{"formula": "zinc-blende HgSe", "sg": "F-43m, #216", "case": "(110) face, film thickness 6.7 Å", "xc": "DFT (PBE)", "electron affinity [eV]": 4.69}
{"formula": "akimotoite (MgSiO3)", "sg": "R-3", "case": "(0001) surface, 9.2 Å film", "xc": "PBE+D3(BJ)", "electron affinity [eV]": 0.44}
{"formula": "GeSb2Se2Te2", "sg": "R-3m", "case": "(10-11) surface, 10.6 Å film", "xc": "DFT (PBEsol)", "electron affinity [eV]": 4.47}
{"formula": "Zn3SSe2", "sg": "Cmc21, #36", "case": "(100) face, film thickness 17.6 Å", "xc": "revPBE", "electron affinity [eV]": 3.37}
{"formula": "SnGeS3", "sg": "P21/c, #14", "case": "2D form, layer number N = 1", "xc": "rev-vdW-DF2", "electron affinity [eV]": 4.03}
{"formula": "TiO2", "case": "(001) thin film, thickness t ≈ 9 Å", "xc": "hybrid DFT (HSE06)", "electron affinity [eV]": 3.45}
{"formula": "CaCdI4", "sg": "P2/m, #10", "case": "2D form, layer number N = 1", "xc": "PBE+D3", "electron affinity [eV]": 3.85}
{"formula": "CuAgBr2", "sg": "R3m, #160", "case": "(11-20) face, film thickness 6.1 Å", "xc": "DFT (PBEsol)", "electron affinity [eV]": 4.12}
{"formula": "rock-salt MgO", "case": "(001) face, film thickness 4.3 Å", "xc": "SCAN", "electron affinity [eV]": 1.53, "expt.": "MgO (Fm-3m): electron affinity = 1 eV"}
{"formula": "LaLuCO", "sg": "R3m, #160", "case": "(11-20) face, film thickness 5.3 Å", "xc": "DFT (PBEsol)", "electron affinity [eV]": 2.48}
{"formula": "Rb6PAs", "sg": "P-6m2, #187", "case": "(11-20) face, film thickness 12.2 Å", "xc": "DFT (PBE)", "electron affinity [eV]": 1.08}
{"formula": "HfGeO4", "sg": "I-4m2, #119", "case": "(100) face, film thickness 3.9 Å", "xc": "DFT (PBE)", "electron affinity [eV]": 4.73}
{"formula": "MgZnTe2", "sg": "P3m1", "case": "(11-20) surface, 6.7 Å film", "xc": "PW91", "electron affinity [eV]": 3.34}
{"formula": "Sn2GeSTe2", "sg": "P3m1", "case": "(11-20) surface, 8.4 Å film", "xc": "DFT (r2SCAN)", "electron affinity [eV]": 3.95}
{"formula": "ScAlO3", "sg": "R-3, #148", "case": "(11-20) face, film thickness 5.0 Å", "xc": "DFT (r2SCAN)", "electron affinity [eV]": 2.40}
{"formula": "4H-SnS2", "case": "2D form, 4-layer slab", "xc": "HSE06@PBE", "remark": "doubtful", "electron affinity [eV]": 5.13, "expt.": "SnS2 (P-3m1): electron affinity = 4.16 eV (single crystal, 300 K, slight surface contamination, possible band bending, XPS and IPES)"}
{"formula": "WMo3SSe7", "sg": "Cm", "case": "sheet, 1 layer", "xc": "HSE06@PBE", "remark": "doubtful", "electron affinity [eV]": 3.49}
{"formula": "GaAlN2", "sg": "P3m1, #156", "case": "(11-20) face, film thickness 9.5 Å", "xc": "DFT-LDA", "electron affinity [eV]": 3.95}
{"formula": "SnPtS2Se2", "sg": "P2/m, #10", "case": "2D form, layer number N = 1", "xc": "HSE06@PBE", "electron affinity [eV]": 4.51}
{"formula": "CaV2O6", "sg": "C2/m, #12", "case": "(110) face, film thickness 3.5 Å", "xc": "DFT (PBE)", "electron affinity [eV]": 4.42}
{"formula": "LiAlH4", "sg": "P-43m, #215", "case": "(110) face, film thickness 11.3 Å", "xc": "DFT (PBEsol)", "electron affinity [eV]": 3.43}
{"formula": "Bi2BrICl4", "case": "sheet", "xc": "MS2", "remark": "doubtful", "electron affinity [eV]": 4.15}
{"formula": "SiMoN2H4", "sg": "Amm2", "case": "sheet, 1 layer", "xc": "rev-vdW-DF2", "electron affinity [eV]": 4.71}
{"formula": "rock-salt ScN", "case": "(001) face, film thickness 9.0 Å", "xc": "rev-vdW-DF2", "electron affinity [eV]": 3.75}
{"formula": "SrCaF4", "sg": "R-3m, #166", "case": "(11-20) face, film thickness 4.0 Å", "xc": "HSE06@PBE", "electron affinity [eV]": 1.03}
{"formula": "LiYS2", "sg": "R-3m, #166", "case": "(11-20) face, film thickness 3.9 Å", "xc": "DFT (PBEsol)", "electron affinity [eV]": 2.65}
{"formula": "Ga2AlSbAs2", "sg": "Imm2, #44", "case": "(010) face, film thickness 18.8 Å", "xc": "PBE+D3(BJ)", "electron affinity [eV]": 4.14}
{"formula": "Rh2O3", "sg": "R-3c", "case": "(0001) surface, 9.3 Å film", "xc": "r²SCAN+D3(BJ)", "electron affinity [eV]": 4.40}
{"formula": "KLaHf2O6", "sg": "Imm2, #44", "case": "(100) face, film thickness 8.8 Å", "xc": "DFT (PBE)", "remark": "doubtful: the cells may differ in a second way, such as a distortion that only some of them made, so their differences needn't come from the stated change", "electron affinity [eV]": 2.46}
{"formula": "Ba2Sn", "sg": "Pnma", "case": "(010) surface, 11.4 Å film", "xc": "DFT (PBE)", "electron affinity [eV]": 2.23}
{"formula": "GeSi5", "sg": "Imm2, #44", "case": "(100) face, 7.7 Å slab, dangling bonds saturated with H", "xc": "DFT (PBE)", "electron affinity [eV]": 3.53}
{"formula": "InGaAlP3", "sg": "P3m1, #156", "case": "(11-20) face, film thickness 7.9 Å", "xc": "HSE06@PBE", "electron affinity [eV]": 3.89}